Computed values

At the r²SCAN level, Si on C's site next to interstitial O in 4H-SiC (space group P63mc) (4H polytype, charge -2, on the C site with 4 Si at 1.88 to 1.90 Å) (remark: such values missed their lab check; the frozen core may make Si's shifts 10 to 20% too large) shows an initial-state Si 2p binding-energy shift from the perfect crystal (one atom 1.1 Å from the defect's centre) of -3.66 eV, an initial-state Si 2p binding-energy shift from the perfect crystal (one atom 1.7 Å from the defect's centre) of -1.47 eV, an initial-state Si 2p binding-energy shift from the perfect crystal (mean over 2 atoms 2.2 Å from the defect's centre) of -1.38 eV, an initial-state Si 2p binding-energy shift from the perfect crystal (mean over 2 atoms 2.5 Å from the defect's centre) of -0.85 eV, an initial-state Si 2p binding-energy shift from the perfect crystal (one atom 3.0 Å from the defect's centre) of -0.63 eV and an initial-state Si 2p binding-energy shift from the perfect crystal (one atom 3.2 Å from the defect's centre) of -1.47 eV.
At the transition-state theory on PBEsol level, a single W adatom on Cu(111) covered by one pseudomorphic Rh layer (remark: not checked against measurements; the added element's arrangement is assumed; the prefactor is assumed, and may be tenfold off) shows a rate per path of exchange with a surface atom (25 °C) of 0.0097 s⁻¹, a rate per path of exchange with a surface atom (100 °C) of 11 s⁻¹, a rate per path of exchange with a surface atom (250 °C) of 40000 s⁻¹ and a rate per path of exchange with a surface atom (400 °C) of 3.9e+06 s⁻¹.
According to PBE0-D3(BJ)/SMD//B3LYP-D4, SiH2(CH3)2 + H2O → SiH(OH)(CH3)2 + H2 (in water) (purely implicit solvation in pure water, undissociated molecules at 1 M) (remark: checked against only a few measurements) has a Gibbs energy of reaction at 25 °C of -65.4 kJ/mol.
At the optB88-vdW//rev-vdW-DF2 level, the reaction Ir(CH2CHCHCH2)(Cp)* → Ir(cyclo[CCHCHCHCH])(CH2CHCHCH2)* + H* on Ir(111) precovered with 7.4 O per nm² (1.61 nm² cell) (remark: the same calculation in rev-vdW-DF2 missed its lab check on clean surfaces' barriers) shows an activation barrier from the adsorbed reactant of 0.45 eV and an energy of the transition state less that on the clean surface, both relative to the gas of -0.27 eV.
According to HSE06 on r²SCAN geometries, a Ga atom (bonded to 4 O; to 5 O without the defect; 3.58 Å from the defect) at interstitial H (charge -1; as H on metal; nearest metals In at 1.8 Å, Zn at 2.2 Å, In at 2.8 Å, In at 3.2 Å and In at 3.2 Å) in amorphous indium gallium zinc oxide with an atomic ratio of In:Ga:Zn = 10:1:1 (remark: such values missed their lab check; a learned potential made the glass; usually not the lowest form at this charge; includes a lasting rearrangement of the glass) has a quadrupole coupling C_Q of ⁷¹Ga of 22.3 MHz.
According to r²SCAN, oxygen vacancy (V_O) in the vicinity of the HfO2/GaN(0001) interface (0.8 Å into the amorphous HfO2 from interface 1, the Ga face, (0001), of GaN against HfO2, total charge +2, reaction: H in the O vacancy + H on a nearby anion → the vacancy + H2) (remark: one path at one site in one model; may include a change elsewhere in the stack; the reactants have a lower arrangement; only H's modes are counted; not checked against measurements) has a zero-point correction to the forward barrier (with hydrogen) of -0.138 eV, a zero-point correction to the forward barrier (with deuterium) of -0.097 eV, a zero-point correction to the reverse barrier (with hydrogen) of -0.028 eV, a zero-point correction to the reverse barrier (with deuterium) of -0.020 eV, a zero-point correction to the reaction energy (with hydrogen) of -0.110 eV and a zero-point correction to the reaction energy (with deuterium) of -0.078 eV.
According to r²SCAN+rVV10, a free-standing fluorite (Fm-3m) CeO2(111) slab with 5 cation layers (2 N substituted for 3 O, 1× per 51 Å² surface cell on each side) (remark: not checked against measurements) has a mean bond length in cation layer 1 (counted from the surface, mean of both faces) of 2.284 Å, a mean bond length in cation layer 2 (counted from the surface, mean of both faces) of 2.365 Å and a mean bond length in cation layer 3 (counted from the surface, mean of both faces) of 2.350 Å.
At the transition-state theory on HSE06-D3(BJ)//r²SCAN+rVV10 level, the reaction O-AlMeCl* + H2O → O-AlCl(OH)* + CH4 (co-reactant's ligand exchange; following O-H* + AlMe2Cl → O-AlMeCl* + CH4; the grafted Al is bonded to two O and one OH of the surface) on hydroxylated monoclinic ZrO2(001), with 7.5 bridging OH per nm² (1.07 nm² cell) (remark: r2SCAN+rVV10 missed its lab check on barriers; a higher saddle may lie on the way; the barrier may be largely the molecule's release from another site) shows a log10 of the rate of crossing the barrier in s⁻¹ (from the gas at 1 Torr, per free site, 200 °C) of 0.1, a log10 of the rate of crossing the barrier in s⁻¹ (from the gas at 1 Torr, per free site, 300 °C) of 0.5, a log10 of the rate of crossing the barrier in s⁻¹ (from the gas at 1 Torr, per free site, 400 °C) of 0.7, a log10 of the rate constant of crossing the barrier in s⁻¹ (from the adsorbed state, 100 °C) of -1.5, a log10 of the rate constant of crossing the barrier in s⁻¹ (from the adsorbed state, 200 °C) of 1.5 and a log10 of the rate constant of crossing the barrier in s⁻¹ (from the adsorbed state, 300 °C) of 3.5.
At the r²SCAN level, a Zn atom (bonded to 4 O at 1.92 to 2.07 Å) in a-In-Zn-O (cation ratio In:Zn = 2:1) (quenched, defect-free, sample ID 3) (remark: such values missed their lab check; a learned potential made the glass) shows a quadrupole coupling C_Q of ⁶⁷Zn of 21.0 MHz and a field-gradient asymmetry η of 0.18.
According to HSE06 on r²SCAN geometries, an In atom (bonded to 6 O; to 5 O without the defect; 3.28 Å from the defect) at an O vacancy holding one H (charge +1; as H on metal; the missing O was bonded to 1 In and 2 Ga; nearest metals Ga at 1.7 Å, In at 2.1 Å, Ga at 2.3 Å, Ga at 3.2 Å and Ga at 3.4 Å) in a-In-Ga-O (cation ratio In:Ga = 1:5) (remark: such values missed their lab check, which had only other elements; a learned potential made the glass) has a quadrupole coupling C_Q of ¹¹⁵In of 158 MHz.
According to HISS, 2 F at a regular Si–Si bond near the interface of SiO2 on Si0.75Ge0.25(001) held at the Si lattice constant by strain (d_int = 1.5 Å (in Si0.75Ge0.25, from interface #1)) (remark: one site in one model; includes a wider rearrangement of the stack; not checked against measurements) has a binding energy (positive if bound) relative to 2 free F atoms (charge +2 before and after) of 10.27 eV.
At the r²SCAN+rVV10 level, the etch step F2(g) → 2 F (each on 1 C) (F2 breaking its F-F bond) on bare diamond(100), with symmetric dimers (2×1) (1.01 nm² cell) (remark: its k-points omit Γ, so the gap may be too wide; r2SCAN+rVV10's magnetism here may be an artefact) shows a highest occupied level of the slab (before the step, relative to vacuum) of -5.95 eV and a lowest unoccupied level of the slab (before the step, relative to vacuum) of -4.12 eV.
At the optB86b-vdW on r²SCAN geometries level, vacancy-mediated lanthanum diffusion in NbAl3 (niobium trialuminide) (space group No. 139) (substitutional on the Al site, paired with V_Al) (remark: the same calculation in r2SCAN missed its lab check) shows an activation energy of diffusion at a fixed vacancy concentration of 1.32 eV.
At the DD-r²SCAN level, a magnesium-for-hafnium substitution (Mg_Hf) in ferroelectric orthorhombic hafnium(IV) oxide (total spin moment of 0 μB in the 0 charge state and 1 μB in the -1 charge state) (remark: one charge is never the lowest (negative U); the carrier changes its orbital on the way; one vibration describes it poorly; such barriers missed their lab check, and real ones can be far lower) shows a classical capture barrier from the configuration-coordinate curves (hole capture at charge -1) of 0.45 eV.
At the r²SCAN+rVV10 level, the reaction Ga(C2H5)3(g) → Ga(C2H5)2* + C2H5* (dissociative adsorption; Ga(C2H5)2 goes to the P atom and C2H5 to the In atom) at two top atoms that face each other across a trough (bare In and bare P) on InP(110) clean surface (surface cell area 1.47 nm²) shows a Bader charge of the reacting In atom at the transition state of 0.99 e, a Bader charge of the reacting P atom at the transition state of -0.97 e, a Bader charge of the reacting Ga atom at the transition state of 1.22 e and a Bader charge of the reacting C atom at the transition state of -0.50 e.
At the r²SCAN level, the complex formed by a beryllium-for-boron substitution and a nitrogen-site vacancy (Be_B–V_N) in c-boron nitride (q = 0) (remark: the vacancy's electrons may be shared out unevenly) shows a Bader charge of B (mean over 3 atoms 2.0 Å from the defect's centre) of 1.75 e, a Bader charge of N (mean over 3 atoms 2.0 Å from the defect's centre) of -2.26 e, a Bader charge of N (mean over 6 atoms 2.6 Å from the defect's centre) of -2.21 e and a Bader charge of N (mean over 3 atoms 3.2 Å from the defect's centre) of -2.22 e.
At the PBEsol on r²SCAN geometries level, Os on Si's site in IrSi (space group Pnma) (remark: not checked against measurements) shows a solution energy (against bulk Os and bulk Si) of 4.17 eV.
At the harmonic transition-state theory on optB88-vdW//rev-vdW-DF2 level, the reaction Co(iPr-amd)2* → Co(CH3CH(CH2)NC(CH3)NCH(CH3)CH3)(iPr-amd)* + H* on Co/Si-terminated CoSi(100) precovered with 5.1 Cl per nm² (1.56 nm² cell, iPr-amd: N,N'-diisopropylacetamidinate) (remark: the same calculation in rev-vdW-DF2 missed its lab check on clean surfaces' barriers; the surface itself rearranges; the layer rearranges into a higher form than its reference, and a lower one may exist; may be too fast, as any rise to the separated fragments isn't counted) shows a log10 of the reaction probability per collision from the gas (300 °C, if the layer doesn't block it) of -6.9.
At the r²SCAN+rVV10 level, the reaction Ga* + 3 F* + HCOOH(g) → Ga vacancy + GaF2(HCOO)(g) + HF(g) at a top Ga atom (originally bonded to 5 F) on amorphous-state GaF3 (surface unit cell of 1.39 nm²) (remark: this method missed its lab check on which materials etch; one site of one small amorphous model) shows an overall reaction energy per atom removed of 2.63 eV.
According to r²SCAN+rVV10, a 5-layer stack of InSe in AbbA BccB CaaC BccB AbbA stacking (site letters run upward through the stack, cations lowercase and anions uppercase) (remark: not checked against measurements) has a mean electrostatic potential at layer 2's atoms minus layer 1's (from the bottom) of 13.0 mV, an electron transfer upward from layer 1 to layer 2 of 0.19 ×10¹² cm⁻², a mean electrostatic potential at layer 3's atoms minus layer 2's (from the bottom) of -0.7 mV, an electron transfer upward from layer 2 to layer 3 of 0.31 ×10¹² cm⁻², a mean electrostatic potential at layer 4's atoms minus layer 3's (from the bottom) of 0.7 mV and an electron transfer upward from layer 3 to layer 4 of -0.31 ×10¹² cm⁻².
According to HSE06, a bromine-for-antimony substitution (Br_Sb) in AlSb (aluminium antimonide) (remark: a further charge may be stable) has a highest stable charge of 2 e and a lowest stable charge of 0.00 e.
According to ωB97X-D3(BJ), the gas-phase insertion Nb(CH3)3Cl2 + SiCl2 → Nb(SiCl2CH3)(CH3)2Cl2 has a Hirshfeld charge on the Nb in the product of 0.66 e and a Hirshfeld charge on the Si in the product of 0.19 e.
According to RPBE//r²SCAN+rVV10, GaN(10-10), starting from the clean surface, with 1.0 N per nm² each exchanged for 3 Br (surface unit cell of 0.99 nm²) has a shift of the vacuum level from the unmodified surface (against the potential deep in the slab) of 1.08 eV.
According to r²SCAN, the fluorine-on-oxygen substitutional defect in amorphous indium-gallium-zinc oxide (In:Ga:Zn molar ratio of 1:4:1) (remark: a learned potential made the glass; not checked against measurements; a lower hop is often missed; one hop doesn't show how mobile it is) has a standard deviation over sites of the lowest single-hop barrier (charge +1, F moves to another place) of 0.57 eV.